Calculated properties

free-standing (101) slab of tetragonal (P42/nmc) ZrO₂ with 6 cation layers, surface co-doped with 1 Nb for Zr and 1 N for O per 45 Å² cell (outermost cation layer), clean, cell for indices 3.6 × 3.6 × 5.2 Å
functional: one-shot HSE06 on r²SCAN+rVV10 orbitals and geometries
remark: the same calculation in r2SCAN+rVV10 missed its lab check
E_seg (vs. film center, < 0 favorable): -0.298 eV per Nb